First-principles data

orthorhombic Ba₂Sr₂MoRuO₈ (space group Amm2, #38) | PBEsol (remark: doubtful: it includes the strain energy of another functional's geometry) | ΔH_mix relative to BaSrRuO₄ (I4mm) and BaSrMoO₄ (I4mm): -65.18 meV/atom